Simulation summary

Compound  Symmetry  Case  Theory  Remark  Formation enthalpy [eV/atom]  measured
lead tin oxide PbSnO3  I4/mcm, no. 140  -  SevenNet-0 (machine-learned potential)  -  -1.4  -
intermetallic MnFePtCo  Imm2, no. 44  -  optB88-vdW  doubtful: it includes the strain energy of another functional's geometry  -0.1  -
Ac2BrILa4O8  I4/mmm, no. 139  -  DFT-r2SCAN  -  -3.6  -
Bi2SSe2  R3m, no. 160  -  rev-vdW-DF2  -  -0.4  -
rubidium potassium mercury antimonide RbKHgSb  P-6m2, no. 187  -  DFT (LDA)  doubtful: it includes the strain energy of another functional's geometry  -0.3  -
HgPbTe2  P63mc  -  DFT-PBEsol  -  -0.1  -
intermetallic TaPt6Sn  P4/mmm, no. 123  -  TM  -  -0.6  -
C26H16S2  P21/c, no. 14  -  r2SCAN+D3(BJ)+SOC  doubtful: it includes the strain energy of another functional's geometry  0.0  -
intermetallic La2Rh4GaAl3  P-4m2, no. 115  -  PET-OMat-S (machine-learned potential)  -  -0.9  -
silver manganese gallium telluride AgMn2GaTe4  I-42m, no. 121  -  MACE-MPA-0 (machine-learned potential)  not the ground state  -0.2  -
YZrNO2  I212121  -  DFT-r2SCAN  -  -3.1  -
palladium selenide Pd2Se3  R-3m, no. 166  -  DFT-HSE06  doubtful: it includes the strain energy of another functional's geometry  -0.3  -
manganese cobalt germanide MnCoGe  P63/mmc, no. 194  -  DFT-r2SCAN  doubtful  -0.2  -
intermetallic SrNiIn  Pnma, no. 62  -  TM  doubtful: it includes the strain energy of another functional's geometry  -0.2  -
LaYNi4Si4  Cmmm  -  DFT-r2SCAN  -  -0.8  -
Co2In2SnSb  R3m  -  DFT-r2SCAN  -  0.1  -
C2NOZr4  R-3m, no. 166  -  DFT (LDA)  doubtful: it includes the strain energy of another functional's geometry  -1.8  -
intermetallic LaYAl2  P4/mmm, no. 123  -  RPA@r2SCAN  doubtful: it includes the strain energy of another functional's geometry  -0.4  -
Al5N3Sb2  I4/mmm, no. 139  -  SOGGA  doubtful: it relaxed to a cell whose proportions differ from the given one's by over 8%  -0.4  -
gamma-FeSi2  -  -  DFT-PBEsol  -  -0.4  FeSi2 (β-lebeauite, Cmce): formation enthalpy = -19.4 kcal/mol (298 K)
intermetallic MnAu3Cd  P21/m, no. 11  -  DFT-r2SCAN  -  -0.2  -
zinc bismuth lead oxide ZnBi2PbO6  R3, no. 146  -  DFT-PBEsol  -  -1.2  -
BaIrGa6  P4/mmm  -  DFT (LDA)  doubtful: it includes the strain energy of another functional's geometry  -0.4  -
Br2I2OW  P-1, no. 2  P-1 order with 57% unlike pairs  r2SCAN+rVV10  -  -1.1  -